First-principles data

r2SCAN+U+rVV10 predicts that MnK2I2Br4 in C2/m has a mean Bader charge (K) of 0.86 e, a mean Bader charge (Mn) of 1.34 e, a mean Bader charge (I) of -0.39 e and a mean Bader charge (Br) of -0.57 e.
r2SCAN+rVV10 gives C10H14NO5P in P2_1 a distance to the next valence band of 0.00 eV.
r2SCAN+rVV10 gives C12H16S2 in Pc an energy above hull of 213 meV/atom, a cohesive energy of 4.49 eV/atom and a density of 1.34 g/cm³.
r2SCAN meta-GGA gives TlAlMo2O8 in P-3m1 an electrons per atom (filled shells, Tl 6s) of 1.9, a band centre from the valence band top (filled shells, Tl 6s) of -1.67 eV, an electrons per atom (filled shells, Tl 6p) of 0.4, a band centre from the valence band top (filled shells, Tl 6p) of -2.42 eV, an electrons per atom (filled shells, Al 3p) of 0.6 and a band centre from the valence band top (filled shells, Al 3p) of -4.41 eV.